Computed values

Crystal & Symmetry & System & Method & Result \\
\hline
Ga$_5$P$_2$As$_3$ & C2 & - & r²SCAN+D3(BJ)-ATM & hole mass (harmonic mean over directions) 0.168 m_e \\
ZnSiN2 & I-42d & +2.4% biaxial strain in the (001) plane & r2SCAN meta-GGA & energy relative to the unstrained cell 9.939 meV/atom; mean in-plane stress, positive in tension 6.360 GPa \\